Relaxed structures from a DFT study of interstitial Cr in HfZrO4 (P-1)

They can include metastable forms and reference structures, such as a clean host or a free molecule. Learned potentials proposed many of the starting structures, and made any amorphous part.

A periodic cell (CrHf24O96Zr24, charge +1, atomic moments summing to 2.6 μB), relaxed in r2SCAN:
145
Lattice="4.2063 -10.4216 -5.2528 -4.2767 -10.3946 5.2606 -6.9153 -0.0147 -10.4522" pbc="T T T"
Zr -3.604 -10.654 -14.176
O -2.517 -9.073 -12.973
O -4.324 -11.309 -12.253
O -4.309 -6.102 -12.263
Zr -0.932 -10.207 -11.994
Hf -3.15 -12.821 -11.551
Hf -3.13 -7.611 -11.559
O -4.87 -13.899 -11.262
O -4.845 -8.683 -11.265
O -6.74 -16.91 -10.565
O -1.583 -11.706 -10.585
O -6.696 -6.485 -10.559
O -6.682 -1.293 -10.574
O -6.687 -11.715 -10.533
O -2.052 -9.149 -10.352
O -3.928 -17.377 -9.651
O -3.875 -6.957 -9.654
O -3.889 -12.178 -9.642
Hf -5.657 -18.438 -9.37
Hf -5.604 -13.255 -9.358
Hf -5.577 -8.019 -9.359
Hf -0.485 -8.034 -9.386
Hf -5.605 -2.841 -9.364
Zr -7.864 -15.854 -8.917
Zr -2.728 -15.85 -8.942
Zr -2.703 -10.648 -8.943
Zr -7.828 -5.438 -8.927
Zr -2.69 -5.438 -8.939
Zr -7.651 -10.623 -8.792
O -4.458 -14.766 -8.656
O -4.444 -9.567 -8.656
O 0.688 -9.546 -8.684
O -4.427 -4.347 -8.661
O -1.118 -11.782 -7.963
O -1.106 -6.571 -7.967
O -6.231 -1.373 -7.952
O -6.276 -16.984 -7.947
O -6.164 -11.831 -7.893
O -6.245 -6.573 -7.947
O -6.774 -14.283 -7.714
O -1.635 -14.266 -7.729
O -6.704 -9.055 -7.685
O -1.61 -9.061 -7.732
O -6.735 -3.863 -7.717
O -3.453 -16.483 -7.021
O -8.527 -11.283 -6.974
O -3.396 -11.278 -6.996
O 1.709 -11.291 -7.05
O -8.547 -6.091 -7.007
O -3.414 -6.087 -7.023
Zr -0.03 -10.201 -6.761
Zr -5.184 -15.399 -6.734
Zr -5.113 -10.197 -6.696
Zr -5.151 -4.996 -6.744
Hf -2.308 -17.995 -6.318
Hf -7.385 -12.829 -6.28
Hf -2.254 -12.812 -6.306
Hf -7.381 -7.596 -6.289
Hf -2.237 -7.593 -6.32
O -4.023 -19.073 -6.034
O -9.119 -13.881 -6.007
O -3.983 -13.874 -6.025
O -9.106 -8.673 -6.035
O -3.959 -8.655 -6.032
O 1.163 -8.684 -6.048
O -3.966 -3.478 -6.029
O -5.841 -16.892 -5.325
O -0.715 -16.898 -5.342
O -5.829 -11.693 -5.315
O -0.692 -11.691 -5.335
O -5.811 -6.489 -5.328
O -0.67 -6.498 -5.345
O -6.308 -14.339 -5.096
O -1.17 -14.34 -5.111
O -6.289 -9.136 -5.109
O -1.159 -9.14 -5.109
O -6.277 -3.936 -5.099
O -1.145 -3.949 -5.125
O -3.042 -17.351 -4.414
O -8.158 -12.174 -4.391
O -3.013 -12.155 -4.39
O 2.118 -12.155 -4.437
O 2.137 -6.964 -4.436
O -3 -6.948 -4.417
O -2.996 -1.751 -4.419
Hf -4.738 -13.232 -4.135
Hf 0.401 -13.227 -4.146
Hf -4.734 -7.999 -4.144
Hf 0.417 -8.031 -4.145
Hf -4.711 -2.823 -4.125
Zr -1.855 -15.832 -3.705
Zr -7.006 -10.632 -3.728
Zr -1.821 -10.621 -3.71
Zr -1.81 -5.439 -3.71
O -3.571 -14.738 -3.417
O 1.563 -14.747 -3.443
O -8.721 -9.55 -3.427
O -3.591 -9.545 -3.449
O 1.572 -9.549 -3.435
O -3.533 -4.332 -3.422
O -0.263 -16.962 -2.728
O -5.414 -11.774 -2.739
O -0.26 -11.776 -2.711
O -0.216 -6.569 -2.728
O -5.344 -6.546 -2.709
O -0.737 -19.459 -2.514
O -5.873 -14.255 -2.476
O -0.733 -14.273 -2.497
O -0.735 -9.065 -2.481
O -5.954 -8.997 -2.531
O -0.709 -3.85 -2.505
O -2.558 -16.487 -1.781
O -7.674 -11.261 -1.768
O -2.523 -6.082 -1.784
O -2.564 -11.28 -1.743
Zr -4.468 -10.206 -1.631
Zr -4.289 -15.39 -1.496
Zr 0.859 -15.403 -1.519
Zr 0.875 -10.19 -1.505
Zr -4.253 -4.974 -1.507
Zr 0.884 -4.98 -1.523
Hf -1.396 -18.008 -1.078
Hf -1.324 -12.859 -1.077
Hf -6.541 -12.809 -1.064
Hf -1.326 -7.57 -1.084
Hf -1.342 -2.388 -1.087
O -3.083 -13.868 -0.786
O -3.075 -8.675 -0.81
O -3.062 -3.454 -0.796
O -4.979 -11.712 -0.106
Cr -2.603 -10.407 0.013
O -0.303 -19.544 0.111
O -0.281 -14.337 0.118
O -5.432 -9.113 0.109
O -0.225 -9.102 0.135
O -0.255 -3.922 0.113
O -2.128 -12.137 0.837
O -2.12 -6.945 0.815
Hf -3.876 -13.243 1.113
Hf -3.878 -7.954 1.105
Zr -6.078 -10.623 1.534
O -2.678 -14.73 1.812
O -2.639 -9.534 1.77
O -4.468 -11.749 2.51
Zr -3.382 -10.193 3.738

A periodic cell (CrHf24O96Zr24, charge +3, atomic moments summing to 2.7 μB), relaxed in r2SCAN:
145
Lattice="4.2063 -10.4216 -5.2528 -4.2767 -10.3946 5.2606 -6.9153 -0.0147 -10.4522" pbc="T T T"
Zr -3.66 -10.685 -14.173
O -2.57 -9.121 -13.017
O -4.353 -11.326 -12.259
O -4.234 -6.098 -12.278
Zr -1.006 -10.302 -11.983
Hf -3.183 -12.832 -11.548
Hf -3.139 -7.648 -11.55
O -4.86 -8.696 -11.273
O -4.876 -13.903 -11.248
O -6.779 -16.919 -10.57
O -6.708 -11.72 -10.558
O -1.607 -11.718 -10.574
O -6.678 -6.496 -10.563
O -6.683 -1.309 -10.558
O -2.022 -9.159 -10.373
O -3.876 -6.976 -9.66
O -3.923 -17.454 -9.573
O -3.906 -12.18 -9.64
Hf -5.906 -18.477 -9.546
Hf -5.616 -13.253 -9.356
Hf -5.613 -8.035 -9.371
Hf -0.498 -8.007 -9.37
Hf -5.608 -2.838 -9.375
Zr -7.892 -15.842 -8.925
Zr -2.652 -15.756 -8.944
Zr -7.821 -10.663 -8.928
Zr -2.729 -10.649 -8.929
Zr -7.809 -5.427 -8.911
Zr -2.707 -5.439 -8.95
O -4.449 -9.551 -8.655
O 0.684 -9.53 -8.722
O -4.433 -4.345 -8.666
O -4.427 -14.782 -8.641
O -1.13 -11.774 -7.962
O -1.11 -6.561 -7.972
Cr -3.846 -18.305 -7.865
O -6.105 -17.109 -7.931
O -6.258 -11.805 -7.938
O -6.241 -6.583 -7.932
O -6.233 -1.372 -7.939
O -6.741 -14.311 -7.708
O -1.637 -14.262 -7.739
O -6.76 -9.07 -7.722
O -1.622 -9.049 -7.748
O -6.736 -3.858 -7.716
O -3.421 -16.614 -7.045
O -8.565 -11.302 -7.004
O -3.435 -11.29 -7.012
O 1.698 -11.279 -7.047
O -8.54 -6.088 -6.952
O -3.416 -6.079 -7.025
Zr -0.053 -10.201 -6.77
Zr -5.138 -4.983 -6.752
Zr -5.195 -15.383 -6.713
Zr -5.163 -10.196 -6.737
Hf -7.404 -12.816 -6.304
Hf -2.263 -12.798 -6.303
Hf -7.381 -7.637 -6.319
Hf -2.251 -7.594 -6.316
O -4.015 -19.024 -6.098
Hf -2.03 -17.938 -6.076
O 1.101 -8.651 -6.086
O -9.114 -13.892 -6.01
O -3.962 -13.922 -6.009
O -9.159 -8.672 -6.036
O -3.986 -8.656 -6.019
O -3.957 -3.455 -6.037
O -5.832 -16.893 -5.321
O -5.833 -11.707 -5.324
O -0.709 -11.676 -5.336
O -5.854 -6.477 -5.303
O -0.686 -6.48 -5.343
O -0.59 -16.818 -5.243
O -6.308 -14.336 -5.101
O -1.18 -14.313 -5.117
O -6.311 -9.151 -5.126
O -1.197 -9.134 -5.114
O -6.259 -3.918 -5.106
O -1.151 -3.916 -5.122
O -3 -17.329 -4.389
O 2.11 -12.182 -4.433
O -8.175 -12.129 -4.409
O -3.039 -12.125 -4.407
O 2.151 -6.998 -4.434
O -3.008 -6.935 -4.411
O -2.995 -1.72 -4.435
Hf -4.733 -7.964 -4.152
Hf -4.742 -13.22 -4.123
Hf 0.389 -13.219 -4.142
Hf 0.394 -8.026 -4.15
Hf -4.684 -2.8 -4.132
Zr -6.953 -10.672 -3.729
Zr -1.843 -10.613 -3.712
Zr -1.787 -5.422 -3.706
Zr -1.816 -15.763 -3.642
O 1.535 -9.566 -3.458
O 1.559 -14.758 -3.437
O -3.569 -14.714 -3.406
O -8.74 -9.473 -3.418
O -3.7 -9.532 -3.367
O -3.51 -4.299 -3.419
O -0.259 -16.974 -2.69
O -0.282 -11.76 -2.733
O -5.397 -11.699 -2.704
O -0.199 -6.568 -2.731
O -5.268 -6.5 -2.652
O -6.254 -8.802 -2.564
O -0.761 -19.462 -2.528
O -0.735 -14.253 -2.485
O -5.881 -14.215 -2.485
O -0.762 -9.05 -2.501
O -0.679 -3.854 -2.501
O -2.577 -16.448 -1.767
O -7.714 -11.254 -1.789
O -2.482 -6.045 -1.764
O -2.532 -11.252 -1.741
Zr -4.319 -15.362 -1.492
Zr 0.857 -15.398 -1.524
Zr -4.202 -10.224 -1.463
Zr 0.836 -10.193 -1.523
Zr 0.888 -5 -1.521
Zr -4.199 -4.939 -1.506
Hf -1.47 -18.003 -1.133
Hf -6.526 -12.772 -1.061
Hf -1.362 -12.813 -1.056
Hf -1.342 -7.587 -1.078
Hf -1.332 -2.392 -1.087
O -3.103 -13.852 -0.794
O -3.096 -8.619 -0.786
O -3.059 -3.421 -0.795
O -4.944 -11.675 -0.081
O -0.421 -19.599 0.043
O -0.279 -14.347 0.124
O -5.365 -9.108 0.128
O -0.264 -9.139 0.11
O -0.248 -3.933 0.112
O -2.117 -12.161 0.831
O -2.048 -6.969 0.868
Hf -3.846 -13.218 1.105
Hf -3.748 -8.008 1.173
Zr -6.078 -10.618 1.561
O -2.672 -14.757 1.792
O -2.651 -9.569 1.8
O -4.485 -11.76 2.524
Zr -3.401 -10.234 3.692

A periodic cell (CrHf12O48Zr12, charge +6), relaxed in HSE06 with forces of up to 0.16 eV/Å left:
73
Lattice="-6.0065 5.1987 -5.2178 -6.0416 -5.2094 -5.2139 -3.3502 0.0228 10.493" pbc="T T T"
O -8.559 -0.79 -7.077
Zr -10.369 0.03 -6.676
Hf -7.467 -2.379 -6.363
O -9.137 1.849 -6.312
Hf -6.946 2.955 -5.993
O -10.928 -1.323 -5.287
O -6.391 -3.961 -5.181
O -11.281 1.257 -5.106
O -6.213 1.287 -5.145
O -8.112 -1.76 -4.451
O -8.08 3.519 -4.48
Hf -5.049 -2.79 -4.268
Hf -9.83 -2.841 -4.106
Hf -9.855 2.456 -4.082
Zr -12.007 -0.214 -3.658
Zr -6.983 -0.213 -3.699
O -8.631 0.917 -3.497
O -10.44 -1.351 -2.711
O -5.329 -1.401 -2.727
O -5.292 3.822 -2.652
O -5.829 -3.908 -2.522
O -5.764 1.304 -2.508
O -10.902 1.359 -2.482
O -2.529 -1.255 -1.928
O -7.626 -0.87 -1.824
O -7.655 4.282 -1.795
O -12.706 -0.828 -1.737
Zr -9.341 0.184 -1.521
Zr -4.308 0.192 -1.501
Zr -14.389 0.28 -1.497
Hf -6.462 -2.396 -1.071
Hf -6.453 2.77 -1.079
O -3.079 1.675 -0.852
O -8.137 -3.502 -0.752
O -8.181 1.731 -0.784
O -9.98 -1.3 -0.107
O -4.867 -1.273 -0.098
O -10.482 1.23 0.134
O -5.395 1.243 0.125
O -7.176 -1.681 0.825
O -7.174 3.505 0.808
O -12.266 -1.76 0.895
Hf -8.833 2.476 1.036
Hf -8.856 -2.788 1.096
Zr -11.045 -0.338 1.454
Zr -6.027 -0.18 1.548
Zr -0.914 -0.176 1.628
O -7.671 -4.252 1.889
O -7.908 0.89 1.94
O -2.615 0.884 1.854
O -12.885 1.057 1.875
O -9.579 -1.273 2.534
O -4.47 -1.34 2.519
O -10.502 1.707 2.629
Cr -12.037 2.346 2.59
O -9.445 3.943 2.646
O -10.045 -3.819 2.728
O -4.939 1.343 2.739
O -6.677 -0.869 3.588
Zr -3.336 0.236 3.724
Zr -8.302 0.151 3.808
Hf -5.502 -2.481 4.143
Hf -5.531 2.813 4.124
O -7.272 1.771 4.507
O -7.289 -3.394 4.575
O -9.196 -1.248 5.135
O -4.083 -1.275 5.194
O -4.417 1.29 5.342
O -8.913 4.057 5.332
O -6.263 -1.921 6.369
Hf -7.888 2.348 6.442
Zr -4.962 -0.06 6.786
O -6.774 0.767 7.094

A periodic cell (CrHf12O48Zr12, charge +5, net moment 1 μB), relaxed in HSE06 with forces of up to 0.16 eV/Å left:
73
Lattice="-6.0065 5.1987 -5.2178 -6.0416 -5.2094 -5.2139 -3.3502 0.0228 10.493" pbc="T T T"
O -8.561 -0.79 -7.033
Zr -10.371 0.044 -6.709
Hf -7.454 -2.373 -6.355
O -9.21 1.921 -6.308
O -10.925 -1.32 -5.295
O -6.394 -3.982 -5.188
O -11.294 1.25 -5.111
O -6.211 1.276 -5.146
O -8.053 3.457 -4.463
O -8.088 -1.78 -4.426
Hf -5.035 -2.843 -4.264
Hf -9.826 -2.838 -4.105
Hf -9.846 2.447 -4.088
Zr -12.012 -0.225 -3.67
Zr -6.961 -0.215 -3.694
O -8.631 0.887 -3.507
O -10.436 -1.354 -2.71
O -5.275 -1.445 -2.708
O -5.305 3.81 -2.66
O -5.859 -3.924 -2.528
O -5.752 1.285 -2.501
O -10.899 1.359 -2.488
O -2.432 -1.102 -1.866
O -7.603 -0.866 -1.82
O -7.655 4.282 -1.783
O -12.694 -0.818 -1.737
Zr -9.34 0.184 -1.521
Zr -4.254 0.179 -1.501
Zr -14.385 0.276 -1.508
Hf -6.454 -2.4 -1.065
Hf -6.451 2.758 -1.069
O -3.079 1.701 -0.852
O -8.15 -3.483 -0.764
O -8.181 1.724 -0.785
O -9.985 -1.278 -0.098
O -4.866 -1.268 -0.081
O -10.485 1.245 0.116
O -5.382 1.243 0.132
O -7.177 -1.683 0.829
O -7.176 3.483 0.816
O -12.264 -1.764 0.908
Hf -8.873 -2.772 1.098
Hf -8.865 2.459 1.056
Zr -11.082 -0.287 1.485
Zr -6.023 -0.179 1.551
Zr -0.93 -0.21 1.611
O -2.632 0.854 1.837
O -12.874 0.984 1.837
O -7.676 -4.258 1.865
O -7.901 0.882 1.931
O -9.589 -1.261 2.545
O -4.466 -1.345 2.523
O -10.523 1.678 2.642
Cr -12.124 2.413 2.604
O -9.4 3.934 2.616
O -10.032 -3.807 2.728
O -4.935 1.346 2.748
O -6.684 -0.859 3.58
Zr -3.336 0.237 3.733
Zr -8.323 0.153 3.803
Hf -5.507 -2.472 4.14
Hf -5.529 2.819 4.141
Hf -10.299 2.974 4.431
O -7.3 -3.382 4.54
O -7.278 1.78 4.49
O -9.178 -1.263 5.151
O -4.089 -1.268 5.195
O -4.417 1.299 5.349
O -8.916 4.047 5.304
O -6.293 -1.882 6.37
Hf -7.9 2.351 6.43
Zr -4.965 -0.071 6.811
O -6.773 0.784 7.08

A periodic cell (CrHf12O48Zr12, charge +4, net moment 2 μB), relaxed in HSE06 with forces of up to 0.26 eV/Å left:
73
Lattice="-6.0065 5.1987 -5.2178 -6.0416 -5.2094 -5.2139 -3.3502 0.0228 10.493" pbc="T T T"
O -8.562 -0.822 -7.04
Zr -10.344 0.084 -6.705
Hf -7.444 -2.382 -6.357
O -9.127 1.87 -6.225
Hf -7.013 2.915 -6.053
O -10.918 -1.31 -5.294
O -6.376 -3.98 -5.183
O -11.314 1.251 -5.109
O -6.201 1.27 -5.121
O -8.085 -1.774 -4.421
O -8.047 3.465 -4.41
Hf -4.986 -2.834 -4.286
Hf -9.824 -2.834 -4.105
Hf -9.833 2.432 -4.105
Zr -12.02 -0.225 -3.67
Zr -6.952 -0.22 -3.686
O -8.628 0.877 -3.488
O -10.438 -1.352 -2.705
O -5.256 -1.443 -2.712
O -5.298 3.82 -2.659
O -5.849 -3.906 -2.525
O -5.756 1.291 -2.49
O -10.904 1.362 -2.489
O -2.446 -1.064 -1.854
O -7.596 -0.864 -1.811
O -7.635 4.307 -1.764
O -12.707 -0.822 -1.742
Zr -9.343 0.197 -1.518
Zr -4.243 0.184 -1.5
Zr -14.415 0.259 -1.512
Hf -6.451 -2.403 -1.063
Hf -6.449 2.769 -1.061
O -8.162 -3.47 -0.772
O -8.181 1.729 -0.784
O -3.071 1.699 -0.836
O -9.989 -1.272 -0.097
O -4.869 -1.269 -0.085
O -5.375 1.245 0.137
O -10.489 1.25 0.111
O -7.176 -1.698 0.838
O -7.173 3.466 0.833
O -12.275 -1.755 0.893
Hf -8.886 -2.778 1.101
Hf -8.886 2.45 1.073
Zr -11.097 -0.274 1.494
Zr -6.021 -0.189 1.553
Zr -0.907 -0.203 1.61
O -7.704 -4.288 1.841
O -2.622 0.858 1.837
O -12.883 0.96 1.832
O -7.88 0.873 1.911
O -9.588 -1.267 2.54
O -4.465 -1.346 2.522
Cr -12.111 2.425 2.596
O -9.429 3.924 2.609
O -10.045 -3.814 2.727
O -4.931 1.348 2.746
O -10.464 1.631 2.656
O -6.699 -0.845 3.566
Zr -3.333 0.235 3.731
Zr -8.348 0.175 3.786
Hf -5.532 2.822 4.144
Hf -5.521 -2.453 4.15
O -7.314 -3.391 4.482
O -7.283 1.781 4.48
O -9.178 -1.259 5.143
O -4.06 -1.262 5.181
O -4.428 1.295 5.349
O -8.949 4.029 5.291
O -6.301 -1.842 6.295
Hf -7.914 2.366 6.429
Zr -4.997 -0.099 6.796
O -6.781 0.812 7.084

A periodic cell (CrHf12O48Zr12, charge +3, net moment 3 μB), relaxed in HSE06:
73
Lattice="-6.0065 5.1987 -5.2178 -6.0416 -5.2094 -5.2139 -3.3502 0.0228 10.493" pbc="T T T"
O -8.574 -0.855 -7.051
Zr -10.319 0.118 -6.703
Hf -7.433 -2.381 -6.36
O -9.057 1.78 -6.1
Hf -7.059 2.859 -6.058
O -10.915 -1.3 -5.292
O -6.364 -3.986 -5.188
O -11.338 1.253 -5.103
O -6.182 1.258 -5.094
O -8.08 -1.767 -4.417
O -8.041 3.454 -4.378
Hf -9.821 -2.83 -4.1
Hf -9.818 2.407 -4.111
Zr -12.03 -0.227 -3.669
Zr -6.934 -0.228 -3.679
O -8.606 0.864 -3.454
O -5.159 -1.48 -2.705
O -10.436 -1.351 -2.698
O -5.3 3.818 -2.661
O -5.861 -3.904 -2.518
O -5.756 1.287 -2.478
O -10.898 1.351 -2.485
O -2.449 -1.009 -1.823
O -7.562 -0.87 -1.809
O -12.724 -0.832 -1.752
O -7.626 4.316 -1.757
Zr -14.448 0.236 -1.527
Zr -9.337 0.204 -1.509
Zr -4.235 0.2 -1.486
Hf -6.442 -2.416 -1.057
Hf -6.45 2.777 -1.051
O -8.175 -3.455 -0.778
O -8.176 1.724 -0.776
O -3.063 1.708 -0.821
O -9.994 -1.26 -0.092
O -4.866 -1.271 -0.081
O -10.49 1.262 0.11
O -5.366 1.251 0.144
O -7.179 -1.709 0.841
O -7.175 3.455 0.843
O -12.284 -1.736 0.877
Hf -8.901 -2.774 1.104
Hf -8.915 2.44 1.094
Zr -11.122 -0.229 1.515
Zr -6.02 -0.196 1.553
Zr -0.891 -0.209 1.601
O -7.727 -4.306 1.819
O -12.916 0.949 1.835
O -2.615 0.858 1.828
O -7.859 0.872 1.892
O -9.594 -1.264 2.536
O -4.464 -1.345 2.522
Cr -12.218 2.526 2.635
O -9.46 3.924 2.589
O -10.055 -3.811 2.722
O -4.926 1.352 2.746
O -10.418 1.604 2.683
O -6.721 -0.836 3.534
Zr -3.327 0.236 3.724
Zr -8.378 0.197 3.763
Hf -5.533 2.83 4.147
Hf -5.533 -2.423 4.159
O -7.324 -3.409 4.427
O -7.283 1.781 4.471
O -9.174 -1.26 5.137
O -4.02 -1.253 5.16
O -4.438 1.297 5.345
O -8.975 4.008 5.271
Hf -8.286 -2.825 6.169
O -6.288 -1.807 6.159
Hf -7.919 2.38 6.425
Zr -5.023 -0.12 6.769
O -6.781 0.838 7.093

A periodic cell (CrHf12O48Zr12, charge +2, net moment 4 μB), relaxed in HSE06 with forces of up to 0.13 eV/Å left:
73
Lattice="-6.0065 5.1987 -5.2178 -6.0416 -5.2094 -5.2139 -3.3502 0.0228 10.493" pbc="T T T"
O -8.561 -0.87 -7.051
Zr -10.299 0.141 -6.716
Hf -7.418 -2.391 -6.359
O -8.997 1.736 -6.08
Hf -7.069 2.826 -6.102
O -10.911 -1.29 -5.299
O -6.356 -3.974 -5.172
O -11.331 1.258 -5.112
O -6.178 1.268 -5.049
O -8.088 -1.756 -4.42
O -8.032 3.456 -4.384
Hf -9.821 -2.828 -4.1
Hf -9.806 2.403 -4.122
Zr -12.026 -0.22 -3.671
Zr -6.942 -0.221 -3.677
O -8.631 0.883 -3.419
O -5.35 -1.367 -2.751
O -10.453 -1.348 -2.701
O -5.296 3.842 -2.671
O -5.837 -3.87 -2.523
O -5.769 1.328 -2.461
O -10.933 1.358 -2.471
O -2.473 -0.969 -1.807
O -7.637 -0.863 -1.788
O -12.738 -0.84 -1.752
O -7.615 4.327 -1.76
Zr -14.454 0.235 -1.511
Zr -9.36 0.226 -1.495
Zr -4.238 0.212 -1.497
Hf -6.466 -2.388 -1.079
Hf -6.45 2.791 -1.046
O -8.177 -3.464 -0.787
O -8.184 1.738 -0.767
O -3.062 1.715 -0.816
O -10.004 -1.256 -0.09
O -4.864 -1.282 -0.116
O -5.353 1.254 0.144
O -10.499 1.282 0.164
O -7.173 -1.73 0.827
O -12.28 -1.747 0.874
O -7.173 3.463 0.851
Hf -8.901 -2.791 1.102
Hf -8.894 2.403 1.131
Zr -11.109 -0.24 1.535
Zr -6.006 -0.213 1.55
Zr -0.887 -0.21 1.584
O -7.739 -4.322 1.82
O -12.9 0.906 1.811
O -7.745 0.865 1.845
O -2.606 0.863 1.825
O -9.578 -1.324 2.52
O -4.432 -1.35 2.518
Cr -12.247 2.537 2.614
O -9.501 3.887 2.59
O -10.062 -3.841 2.733
O -10.061 1.401 2.799
O -4.908 1.35 2.753
O -6.727 -0.852 3.485
Zr -8.428 0.233 3.732
Zr -3.329 0.226 3.728
Hf -5.561 -2.395 4.164
Hf -5.539 2.826 4.15
O -7.341 -3.413 4.429
O -7.286 1.774 4.466
O -9.182 -1.249 5.112
O -4.024 -1.255 5.17
O -8.989 4 5.251
O -4.441 1.292 5.352
O -6.347 -1.757 6.119
Hf -8.277 -2.786 6.2
Hf -7.933 2.39 6.425
Zr -5.045 -0.138 6.777
O -6.795 0.854 7.094

A periodic cell (CrHf12O48Zr12, charge +1, net moment 3 μB), relaxed in HSE06 with forces of up to 0.20 eV/Å left:
73
Lattice="-6.0065 5.1987 -5.2178 -6.0416 -5.2094 -5.2139 -3.3502 0.0228 10.493" pbc="T T T"
O -8.526 -0.867 -7.023
Zr -10.251 0.215 -6.722
Hf -7.382 -2.408 -6.299
Hf -7.336 2.802 -6.287
O -9.076 1.74 -6.017
O -10.908 -1.276 -5.319
O -6.256 -3.952 -5.091
O -11.375 1.265 -5.081
O -6.269 1.266 -5.131
O -8.105 -1.751 -4.404
O -8.072 3.458 -4.388
Hf -9.831 -2.822 -4.113
Hf -9.803 2.384 -4.11
Zr -12.034 -0.228 -3.68
Zr -6.912 -0.23 -3.703
O -8.621 0.858 -3.415
O -10.454 -1.358 -2.703
O -5.311 -1.341 -2.73
O -5.322 3.862 -2.71
O -5.823 -3.852 -2.479
O -10.921 1.334 -2.478
O -5.779 1.346 -2.506
O -7.619 -0.871 -1.79
O -2.473 -0.856 -1.772
O -7.62 4.34 -1.771
O -12.734 -0.858 -1.748
Zr -9.338 0.211 -1.505
Zr -4.231 0.203 -1.515
Zr -14.437 0.224 -1.435
Hf -6.448 -2.389 -1.071
Hf -6.439 2.815 -1.074
O -8.174 -3.459 -0.778
O -8.169 1.739 -0.798
O -3.056 1.726 -0.814
O -10.021 -1.259 -0.091
O -4.878 -1.261 -0.1
O -10.489 1.272 0.121
O -5.36 1.259 0.131
O -12.355 -1.738 0.84
O -7.18 -1.728 0.846
O -7.166 3.456 0.832
Hf -8.898 -2.804 1.116
Hf -8.906 2.397 1.101
Zr -11.198 -0.214 1.527
Zr -6.005 -0.204 1.547
Zr -0.898 -0.211 1.537
O -7.752 -4.343 1.84
O -12.899 0.869 1.84
O -7.765 0.853 1.804
O -2.617 0.871 1.822
O -9.617 -1.344 2.503
O -4.457 -1.348 2.536
O -9.454 3.825 2.596
O -10.138 1.393 2.711
O -10.01 -3.843 2.809
O -4.925 1.342 2.761
O -6.772 -0.863 3.495
Zr -8.646 0.207 3.606
Zr -3.325 0.228 3.733
Hf -5.514 -2.435 4.161
Hf -5.52 2.836 4.155
O -7.284 1.737 4.436
O -7.273 -3.45 4.47
O -9.166 -1.279 5.139
O -3.967 -1.268 5.162
O -9.103 3.948 5.185
Cr -6.792 0.012 5.261
O -4.421 1.298 5.384
O -6.303 -1.713 6.087
Hf -8.067 -2.814 6.37
Hf -8.071 2.457 6.363
Zr -4.938 -0.187 6.921
O -6.814 0.884 7.028

A periodic cell (CrHf12O48Zr12, net moment 2 μB), relaxed in HSE06 with forces of up to 0.18 eV/Å left:
73
Lattice="-6.0065 5.1987 -5.2178 -6.0416 -5.2094 -5.2139 -3.3502 0.0228 10.493" pbc="T T T"
O -8.544 -0.883 -7.04
Zr -10.254 0.207 -6.73
Hf -7.393 -2.407 -6.304
Hf -7.345 2.803 -6.304
O -9.109 1.751 -6.037
O -10.909 -1.279 -5.322
O -6.408 1.316 -5.173
O -6.256 -3.966 -5.084
O -11.383 1.263 -5.077
O -8.112 -1.734 -4.412
O -8.103 3.489 -4.405
Hf -9.811 -2.823 -4.109
Hf -9.8 2.38 -4.12
Zr -12.04 -0.227 -3.683
Zr -6.859 -0.219 -3.725
O -8.605 0.884 -3.409
O -10.453 -1.356 -2.707
O -5.288 -1.358 -2.722
O -5.338 3.833 -2.712
O -5.823 -3.859 -2.478
O -10.913 1.34 -2.479
O -5.781 1.32 -2.503
O -12.729 -0.854 -1.76
O -7.61 -0.886 -1.809
O -2.487 -0.855 -1.774
O -7.629 4.315 -1.778
Zr -9.317 0.215 -1.522
Zr -4.224 0.204 -1.508
Zr -14.44 0.214 -1.423
Hf -6.444 -2.385 -1.07
Hf -6.431 2.813 -1.075
O -8.16 -3.469 -0.766
O -8.15 1.719 -0.783
O -3.05 1.708 -0.785
O -10.005 -1.256 -0.097
O -4.889 -1.256 -0.096
O -10.481 1.268 0.114
O -5.357 1.267 0.139
O -12.362 -1.73 0.816
O -7.188 -1.716 0.846
O -7.174 3.467 0.826
Hf -8.897 -2.802 1.121
Hf -8.909 2.385 1.108
Zr -11.197 -0.224 1.519
Zr -0.892 -0.233 1.533
Zr -6.022 -0.193 1.551
O -7.742 -4.33 1.846
O -12.903 0.864 1.837
O -7.761 0.866 1.838
O -2.605 0.884 1.842
O -9.626 -1.342 2.501
O -4.469 -1.34 2.534
O -9.436 3.813 2.604
O -10.15 1.392 2.695
O -9.979 -3.833 2.824
O -4.917 1.343 2.77
O -6.776 -0.863 3.512
Zr -8.66 0.217 3.681
Zr -3.313 0.228 3.741
Hf -5.519 -2.429 4.169
Hf -5.515 2.852 4.158
O -7.283 1.759 4.407
O -7.265 -3.463 4.476
O -9.2 -1.338 5.124
O -3.966 -1.272 5.149
O -9.117 3.95 5.183
Cr -6.765 0.045 5.281
O -4.415 1.304 5.382
O -6.304 -1.712 6.078
Hf -8.077 2.372 6.316
Hf -8.063 -2.821 6.363
Zr -4.947 -0.171 6.946
O -6.725 0.942 7.076
